{"formula": "Y₅ZrN₆", "sg": "C2/m", "case": "interstitial P", "xc": "r2SCAN", "remark": "with one N atom pushed out of its site", "binding energy for single-P insertion [eV]": -4.06, "partial atomic volume of a single added P atom [Å3]": 24.9}
{"formula": "wolframite-type ScNbO4", "sg": "P2/c", "case": "interstitial P", "xc": "r2SCAN", "remark": "with the framework broken", "binding energy for single-P insertion [eV]": -4.51}